formula, case, method, remark, impurity segregation energy with respect to a substitutional lattice site in bulk CuAl2 (negative if bound) [eV]
Ti at a Cu site of the [001] Σ5 (310) symmetric tilt grain boundary in θ-CuAl2, "substitutional solute on the Cu sublattice at the boundary plane, 0.91 nm²/solute", DFT-r2SCAN, "not checked against measurements; a lower, rearranged form isn't counted", -0.24